Simulation summary

Compound, Symmetry, System, Method, Remark, Density of states within about 0.2 eV of the Fermi level [states/eV per atom]
tungsten indium oxide (WInO4), Cmmm, -2% uniaxial deformation along [010], hybrid DFT (HSE06), "doubtful: the k-mesh, or the interpolation on it, may be too coarse", 0.064
MgSc3Ni2 intermetallic, P4/mmm, -, TPSS, -, 0.785